- Zn5CdMg2Te8 (R3m): LAK (remark: doubtful: it includes the strain energy of another functional's geometry) formation energy -0.7 eV/atom
- HfTa2C3 (C2/m): SevenNet-l3i5 (machine-learned potential) formation energy -0.8 eV/atom
- Zn6CdO7 (C2/m): DFT-LDA formation energy -1.8 eV/atom
- Al3Ga4Sb3As4 (R3m): GGA-PBE formation energy -0.3 eV/atom
- TiSiN2O (Cc): DFT-LDA (remark: doubtful: it includes the strain energy of another functional's geometry) formation energy -2.0 eV/atom
- CaSrO2 (R-3m): GGA-PBE formation energy -2.8 eV/atom
- LaYAu2Bi4 (P4mm): revPBE (remark: doubtful: it includes the strain energy of another functional's geometry) formation energy -0.5 eV/atom
- Pb3C2Ge (P3m1): GGA-PBEsol formation energy 1.1 eV/atom